1. CH<sub>2</sub>CCHC(CH<sub>2</sub>)O/Mo(111): r²SCAN+rVV10//rev-vdW-DF2 (remark: the same calculation in rev-vdW-DF2 missed its lab check) formation energy (against CH4(g), H2O(g) and H2(g)) 3.52 eV
2. interstitial H in non-crystalline InGaZnO<sub>4</sub>, 4-site average, 1 In and 1 Zn neighboring the hydroxyl O, E<sub>F</sub> = E<sub>C</sub>, ½H<sub>2</sub> reference: hybrid DFT (HSE06) (remark: a learned potential made the glass; not checked against measurements) formation energy (charge +1) -0.78 eV
3. CH3CH2CH adsorbed on N-terminated ε-TaN(10-11): rev-vdW-DF2 (remark: this method missed its lab check) formation energy (against CH4(g) and H2(g)) 1.06 eV
4. atomic H adsorbed on Ru(10-15) precovered with 1.8 PhEt per nm², 1.69 nm² cell, PhEt: ethylbenzene: rev-vdW-DF2 (remark: this method missed its lab check on clean surfaces) formation energy (against H2(g)) -0.64 eV
5. Mo(HCl)(NH2) adsorbed on Mo/N-terminated β-Mo2N(001): optB88-vdW//rev-vdW-DF2 (remark: the same calculation in rev-vdW-DF2 missed its lab check; some starts fell apart, so it may be short-lived) formation energy (against Mo(s), HCl(g), NH3(g) and H2(g)) -0.05 eV
6. F_i in a-In-Ga-O (In:Ga = 1:2), fluoride when the charge is -1, F bridging Ga, In and In at 1.99, 2.17 and 2.26 Å respectively, Fermi level at the CB minimum, chemical potential set by ½F<sub>2</sub>: hybrid DFT (HSE06) (remark: a learned potential made the glass; not checked against measurements; one site in one model) formation energy (charge -1) -2.97 eV
7. Al/Co-terminated CoAl(110) with adsorbed cyclo-C(CHCH)CHCHCHCH: rev-vdW-DF2 (remark: this method missed its lab check) formation energy (against CH4(g) and H2(g)) 6.54 eV
8. chlorine-on-oxygen substitutional defect in amorphous indium-gallium-zinc oxide (In:Ga:Zn molar ratio of 1:2:1), at an O site originally bonded to Ga at 1.84 Å, Zn at 1.88 Å, Ga at 1.88 Å, Fermi level at the conduction band minimum, against ½Cl2 and ½O2: DD-PBE0 (remark: a learned potential made the glass; not checked against measurements; one site in one model; may include the glass's own relaxation) formation energy (charge +1) 2.68 eV
9. N-for-O substitution in amorphous Ga-Zn oxide with 1 Ga to every 5 Zn, O site initially coordinated by four Zn (1.89, 1.94, 1.96, 2.19 Å), Fermi level at the CBM, chemical potentials from ½N<sub>2</sub> and ½O<sub>2</sub>: hybrid DFT (HSE06) (remark: a learned potential made the glass; not checked against measurements, and a related check on crystals missed; one site in one model) formation energy (charge +1) 5.32 eV, formation energy (charge -1) 3.56 eV
10. CH<sub>3</sub>C(CH<sub>3</sub>)NCHCH adsorbate on NiSi<sub>2</sub>(111), Si-terminated: r²SCAN+rVV10//rev-vdW-DF2 (remark: the same calculation in rev-vdW-DF2 missed its lab check) formation energy (against CH4(g), NH3(g) and H2(g)) 5.35 eV
11. N on O's site in amorphous In-Ga oxide (In:Ga = 1:1), at an O site originally bonded to Ga at 1.98 Å, Ga at 2.04 Å, In at 2.16 Å, In at 2.54 Å, Fermi level at the conduction band minimum, against ½N2 and ½O2: HISS (remark: a learned potential made the glass; not checked against measurements, and a related check on crystals missed; one site in one model) formation energy (charge +1) 5.94 eV, formation energy (charge -1) 3.38 eV
12. CH2CHO adsorbed on Cu(111): RPBE//rev-vdW-DF2 (remark: the same calculation in rev-vdW-DF2 missed its lab check) formation energy (against CH4(g), H2O(g) and H2(g)) 3.65 eV
13. Cl-for-O substitution in amorphous Ga-Zn oxide with 1 Ga to every 1 Zn, on a threefold O site with Ga (1.83, 1.84 Å) and Zn (1.98 Å) neighbors in the defect-free host, Fermi energy at the conduction band edge, with respect to ½Cl<sub>2</sub> and ½O<sub>2</sub>: DFT (r2SCAN) (remark: a learned potential made the glass; not checked against measurements; one site in one model) formation energy (charge +1) 2.53 eV
14. CHC adsorbed on Si-terminated ZrSi2(021) (axes c < a < b): rev-vdW-DF2 (remark: this method missed its lab check) formation energy (against CH4(g) and H2(g)) 2.72 eV
15. SiClI* on Si-terminated PtSi(011) (setting with b < a < c): RPBE//rev-vdW-DF2 (remark: the same calculation in rev-vdW-DF2 missed its lab check) formation energy (against HCl(g), SiH4(g), HI(g) and H2(g)) -1.42 eV
16. Pt(CH2CHCH2) adsorbed on Pt(111): RPBE//rev-vdW-DF2 (remark: the same calculation in rev-vdW-DF2 missed its lab check) formation energy (against Pt(s), CH4(g) and H2(g)) 3.37 eV
17. AlH<sub>2</sub>/NiAl(110) with mixed Al/Ni termination: r²SCAN+rVV10//rev-vdW-DF2 (remark: the same calculation in rev-vdW-DF2 missed its lab check) formation energy (against Al(s) and H2(g)) -0.82 eV
18. cyclo[CCCH<sub>2</sub>CHCCHCHCH<sub>2</sub>]* on Rh(211): RPBE//rev-vdW-DF2 (remark: the same calculation in rev-vdW-DF2 missed its lab check) formation energy (against CH4(g) and H2(g)) 10.68 eV
19. interstitial O<sub>2</sub> molecule in a-InZnO with In:Zn = 1:5, averaged over sites adjacent to voids, E<sub>F</sub> at the CBM, relative to O<sub>2</sub> gas: hybrid DFT (HSE06) (remark: a learned potential made the glass; not checked against measurements, and a related check on crystals missed; without dispersion) formation energy (charge -1) 0.60 eV, formation energy (charge -2) 0.25 eV
20. N-for-O substitution in amorphous In-Ga oxide with 3 In to every 1 Ga, O site with Ga–O = 1.85 Å and In–O = 2.17, 2.31, 2.32 Å before defect formation, E<sub>F</sub> = E<sub>CBM</sub>, chemical potentials from ½N<sub>2</sub> and ½O<sub>2</sub>: hybrid DFT (HSE06) (remark: a learned potential made the glass; not checked against measurements, and a related check on crystals missed; one site in one model) formation energy (charge -1) 3.83 eV
21. SiF adsorbed on Ir(111): r²SCAN+rVV10//rev-vdW-DF2 (remark: the same calculation in rev-vdW-DF2 missed its lab check) formation energy (against HF(g), SiH4(g) and H2(g)) -3.64 eV
22. N on O's site in amorphous In2O3, at an O site originally bonded to In at 2.02 Å, In at 2.10 Å, In at 2.16 Å, Fermi level at the conduction band minimum, against ½N2 and ½O2: hybrid DFT (HSE06) (remark: a learned potential made the glass; not checked against measurements, and a related check on crystals missed; one site in one model) formation energy (charge +1) 5.04 eV, formation energy (charge -1) 4.68 eV
23. nitrogen-on-oxygen substitutional defect in amorphous indium-gallium-zinc oxide (In:Ga:Zn molar ratio of 2:2:1), on a threefold O site with Ga (1.86, 1.92 Å) and In (2.17 Å) neighbors in the defect-free host, Fermi energy at the conduction band edge, with respect to ½N<sub>2</sub> and ½O<sub>2</sub>: hybrid DFT (HSE06) (remark: a learned potential made the glass; not checked against measurements, and a related check on crystals missed; a single hole may be bound too weakly; one site in one model) formation energy (charge 0) 4.61 eV
24. Si/Ti-terminated Ti5Si3(0001) with adsorbed SiClCH3: RPBE//rev-vdW-DF2 (remark: the same calculation in rev-vdW-DF2 missed its lab check; its magnetic state may differ from rev-vdW-DF2's; the program warned about an electronic state; some starts fell apart, so it may be short-lived) formation energy (against CH4(g), SiH4(g), HCl(g) and H2(g)) -1.24 eV